First-principles data

Ba3Sr2BiCuTi5O18 (P3m1); r2SCAN meta-GGA; formation energy -2.98 eV per atom
YCu2ScO4 (R-3m); optB86b-vdW; formation energy -2.49 eV per atom
ZnGa4As4S (R3m); HSE06 hybrid DFT; formation energy -0.53 eV per atom
YCuMg2W4O16 (P2/c); HSE06 hybrid DFT; formation energy -2.37 eV per atom
LiCuMgSnS4 (I-4); HSE06 hybrid DFT; formation energy -0.95 eV per atom
AcVO4 (I41/amd); r2SCAN meta-GGA; formation energy -3.29 eV per atom
LaWB4 (P2/m); r2SCAN+rVV10; formation energy -0.50 eV per atom
Cs2In2As (I4/mmm); r2SCAN+rVV10; formation energy -0.30 eV per atom
BaLaScOsSiO3 (P4/nmm); r2SCAN meta-GGA; formation energy -2.46 eV per atom
CaCu16Be7SnSi7Te32 (P-42m); HSEsol; formation energy -0.28 eV per atom
Ti4WGe5Sb5 (Fmmm); r2SCAN meta-GGA; formation energy -0.16 eV per atom
La11Ni8Sb11 (C2); r2SCAN+rVV10; formation energy -1.07 eV per atom
Li3WCu3P4 (P-43m); r2SCAN+rVV10; formation energy -0.49 eV per atom
Mg2InPSe2 (P6_3mc); r2SCAN+rVV10; formation energy -1.05 eV per atom
LiCoAl2 (P4/mmm); r2SCAN meta-GGA; formation energy -0.33 eV per atom
Ti16Ge8O47Te (P1); HSE06 hybrid DFT; formation energy -2.61 eV per atom
Ga2Al2GeSb2Te (C2); r2SCAN+rVV10; formation energy -0.22 eV per atom
NiBe3 (Pm-3m); r2SCAN meta-GGA; formation energy -0.26 eV per atom
Hf2O (P-3m1); r2SCAN meta-GGA; formation energy -1.85 eV per atom
GaSbS3 (Cmc2_1); rev-vdW-DF2; formation energy -0.47 eV per atom
YScCu2Zn2P4 (P3m1); r2SCAN meta-GGA; formation energy -0.86 eV per atom
PdCu5Au6 (P4/mmm); r2SCAN meta-GGA; formation energy -0.07 eV per atom
LiMgAlNb6O11 (P2_1/m); r2SCAN meta-GGA; formation energy -2.64 eV per atom
Hf2TiS6 (P-3m1); r2SCAN+D4; formation energy -1.70 eV per atom